Computed values

We ran r2SCAN+D3(BJ) on Sn2HfS5Se (Cm) and found that its directionally averaged hole effective mass (harmonic mean) is 0.694 m_e and its excess enthalpy over a mechanical mixture of Cm Hf3S5Se and Cm Sn3S5Se is 30.33 meV/atom.

We ran r2SCAN+SOC on intermetallic Ti2Pt2InBi (I-42d) and found that its directionally averaged hole effective mass (harmonic mean) is 0.715 m_e.

We ran r2SCAN+D4 on ordered InSe0.5S0.5 (Pmn2_1) (remark: doubtful: it relaxed to a cell whose proportions differ from the given one's by over 8%) and found that its directionally averaged hole effective mass (harmonic mean) is 0.434 m_e.

We ran DFT (r2SCAN) on Ga6Cu2AsP3Te4 (Fmm2) and found that its directionally averaged hole effective mass (harmonic mean) is 0.192 m_e and its excess enthalpy over a mechanical mixture of P-4m2 CuGa3As2Te2 and P-4m2 CuGa3P2Te2 is 0.885 meV/atom.